{"compound": "rhombohedral GeSi7", "space_group": "R3", "system": "-1.5% biaxial strain in the (0001) plane, other dimensions held", "method": "rev-vdW-DF2", "computed band gap [eV]": 0.0}
{"compound": "Ti4C3N", "space_group": "Pm-3m", "method": "WC", "computed band gap [eV]": 0.0}